Computed values

formula & space group & case & theory & remark & result \\
\hline
Au2 In2 Y1 & I4/mmm & - & HSE06 & - & N(E) within ~0.2 eV of E_F 0.400 states/eV per atom \\
CsCaH2F & P4/mmm & - & optB88-vdW & - & m_h* (harmonic average over directions) 0.757 m0 \\
La1 O6 Pt1 Sb1 & P312 & -1.6% biaxial strain in the (0001) plane & r2SCAN & - & lowest optical-branch frequency at the BZ center (negative for an imaginary mode) 118.7 cm^-1; orientationally averaged electronic relative permittivity ε_r,∞ 4.470; static refractive index n(0) averaged over directions 2.114; birefringence (n_e − n_o) -0.172 \\
Hf4 N1 O1 & Cmmm & - & PBEsol & - & lowest optical-branch frequency at the BZ center (negative for an imaginary mode) -29.48 cm^-1 \\
Sr3Ti2SnO9 & P-3m1 & -2.4% uniaxial strain along [11-20] & r2SCAN+rVV10 & - & average volume per atom 12.2 Å³/atom \\
Au4 Bi4 Si1 Sn1 & Pm & -0.75% biaxial strain in the (001) plane & PBEsol & - & theoretical E_g 0.00 eV \\
Rb2LuGaCl6 & R-3 & - & LDA & - & effective mass of electrons 0.76 m0 \\
Cd1 Hg1 Se3 Zn1 & Cc & - & Stillinger-Weber (force field) & - & G_VRH 25.31 GPa; E_VRH 66.06 GPa; maximum phonon frequency at Γ (simulation cell) 308.9 cm^-1; mixing energy relative to Cd2ZnSe3 and Hg2ZnSe3 in the Imm2 structure 0.119 meV/atom; ν (Hill average) 0.305; speed of sound (longitudinal, polycrystalline) 3.717 km s⁻¹ \\
KCaYF6 & P-6 & - & PBEsol & - & incompressibility 78 GPa \\
B4 Mo2 Sc1 & Immm & - & PBEsol & - & lowest optical-branch frequency at the BZ center (negative for an imaginary mode) 193.4 cm^-1; electron-phonon mass enhancement parameter λ 0.396; mean free path of electrons at room temperature 9.519 nm \\
B2 Ga1 In1 N4 & I-42m & +1.6% uniaxial strain along [001] & DD-PBE0 & - & theoretical lowest direct bandgap 3.065 eV \\
Ag1 Au1 Ba1 Ca1 & F-43m & - & r2SCAN & - & average volume per atom 28.7 Å³/atom \\
As6 In7 N1 & R3m & on the lattice of In7NP6 & PBEsol & - & N(E) within ~0.4 eV of E_F 0.074 states/eV per atom \\
Mo2InC & R3m & - & PBEsol & - & incompressibility 189 GPa \\
Mg2ZnIn & Cmmm & - & PET-OMat-S (machine-learned potential) & - & average volume per atom 21.0 Å³/atom \\
ordered Ti0.25Hf0.25Zr0.5 & P4/mmm & - & PBEsol & - & N(E) within ~0.2 eV of E_F 1.571 states/eV per atom; Fermi velocity averaged over the Fermi surface 3.775 10⁵ m/s; isotropically averaged Drude plasma energy 6.103 eV; free-carrier plasma energy in the ab plane 6.141 eV; c-axis unscreened plasma energy 6.026 eV; product of resistivity and electron mean free path, averaged over directions 5.949 10⁻¹⁶ Ω m² \\
ordered Lu2Te1.5S1.5 & Pm & - & vdW-DF2 & doubtful & effective mass of electrons 0.54 m0 \\
Bi1 O4 Sc1 & P2/c & - & SCAN+rVV10 & doubtful: it includes the strain energy of another functional's geometry & ΔH_f -2.17 eV atom⁻¹ \\
Au2 In3 Sc2 Zn1 & P-4m2 & - & HSE06 & - & theoretical E_g 0.00 eV \\
Br1 Cl1 Cu1 Li4 P1 & Imm2 & - & optPBE-vdW & - & effective mass of electrons 0.59 m0 \\
Cs1 Lu1 O2 & P63/mmc & - & r2SCAN+D3(BJ)-ATM & - & m_h* (harmonic average over directions) 1.230 m0 \\
ordered TaW0.5Mo1.5 & P4/mmm & - & PET-OMat-S (machine-learned potential) & - & elastic stiffness constant C44 71.93 GPa; ν (Hill average) 0.338; speed of sound (longitudinal, polycrystalline) 5.057 km s⁻¹; polycrystalline transverse sound velocity 2.502 km s⁻¹; θ_D from elastic constants 328.2 K \\
PbRuTeO6 & P312 & +1% biaxial strain in the (0001) plane & HSE06 & - & strain perpendicular to the (0001) plane -1.064 % \\
Al1 As3 Ga2 & I-4m2 & +1% biaxial strain in the (001) plane & HSE06 & - & theoretical lowest direct bandgap 1.603 eV \\
Ag2 Cd1 Pb1 S4 & I-42m & - & LDA & - & lowest optical-branch frequency at the BZ center (negative for an imaginary mode) 36.00 cm^-1 \\
NiCuGe & Amm2 & - & PBEsol & - & lowest optical-branch frequency at the BZ center (negative for an imaginary mode) 80.12 cm^-1 \\
Ge2 Hf1 O8 Si1 & I-4m2 & - & rMGGAC & - & effective mass of electrons 0.41 m0 \\
Au1 Cu4 Zr1 & F-43m & - & HSE06 & - & lowest optical-branch frequency at the BZ center (negative for an imaginary mode) 103.4 cm^-1 \\
Pb3MgSeTe3 & Amm2 & - & r2SCAN & - & average volume per atom 32.4 Å³/atom \\
1T-NbSe2 & P-3m1 & - & rVV10 & - & N(E) within ~0.2 eV of E_F 0.647 states/eV per atom; Fermi velocity averaged over the Fermi surface 4.280 10⁵ m/s \\
Cr1 Fe1 Ta2 & P4/mmm & - & PBEsol & - & average volume per atom 14.0 Å³/atom \\
Cu1 Pt1 Rh2 & Cmmm & - & PBEsol & - & average volume per atom 13.5 Å³/atom \\